Calculated properties

crystal; space group; case; functional; remark; net magnetic moment of the simulation cell (spin only) [Bohr magnetons]; largest atomic spin magnetic moment [Bohr magnetons]
Zr2LaNaO6; Imm2; neutral La vacancy, 40-atom simulation cell; DFT (r2SCAN); -; 3; 0.283
CrTaO4; Cmmm; Hf substituting for Ta, under -3% of biaxial strain in the (001) plane ({001} on the underlying tetragonal axes), 1 in 4; DFT (PBEsol); -; 11; 2.806
BaSr2MgGe2O8; P-3m1; N substituting for O (2-fold site), 1 in 16; DFT-LDA; -; 1; 0.736
ordered Sn0.5Si0.5C; P3m1; neutral C vacancy (site 1 of 6), 36-atom simulation cell; DFT (r2SCAN); doubtful: the moment doesn't fit the electron count, so bands are partly filled on this k-mesh; 1.875; 0.201
Th2N2Se; I4/mmm; neutral Th vacancy, 25-atom cell; DFT (r2SCAN); doubtful: the moment doesn't fit the electron count, so bands are partly filled on this k-mesh; 3.561; 0.530
In4AlP5; Cm; neutral In vacancy (site 4 of 4), 30-atom cell; DFT (PBEsol); doubtful; 0.247; 0.062
Be4TeO7; F-43m; Ga substituting for Be, 1 out of 16; DFT (PBE); doubtful; 0.372; 0.026
w-BN; P63mc; neutral native B interstitial, 36-atom simulation cell; hybrid DFT (HSE06); doubtful; 0.000; 0.000
hexagonal tungsten bronze-type AlF3; -; Pb substituting for Al (site 1 of 2), 1 out of 6; DFT (PBEsol); -; 1; 0.319
Ti3VO8; Pm; Cl substituting for O (site 3 of 8), 1 in 16; DFT (PBE); -; 3; 1.397
hexagonal LaCl3; -; neutral Cl vacancy, 24-atom simulation cell; DFT (PBEsol); -; 1; 0.117
Mo2SSeTe2; P3m1; neutral Mo antisite on the Te site (site 1 of 2), 24-atom simulation cell; DFT-LDA; -; 2; 1.472